First-principles data

Within r2SCAN+U, FeK$_{2}$P$_{2}$O$_{7}$ in P$\bar{4}$2$_{1}$m, tetragonal is found to have a u$_{rms}$ of K along c at 298 K of 0.118 Å, an rms thermal displacement of K atoms normal to the c axis at 298 K of 0.133 Å, a u$_{rms}$ of Fe along c at 298 K of 0.131 Å, an rms thermal displacement of Fe atoms normal to the c axis at 298 K of 0.090 Å, a u$_{rms}$ of P along c at 298 K of 0.096 Å and an rms thermal displacement of P atoms normal to the c axis at 298 K of 0.088 Å.